With RPBE on rescaled PBEsol geometries, we obtain for the step running along the [1-10] direction on the (110) facet of iridium [Fm-3m, no. 225] (no reconstruction, monolayer-high) (remark: not checked against measurements; not converged with the slab's thickness or the k-mesh; the unreconstructed terrace may be unstable against steps; not resolved from the numerical error) a step-step interaction coefficient A (energy per unit length A/w², terrace width w) of 403 meV Å.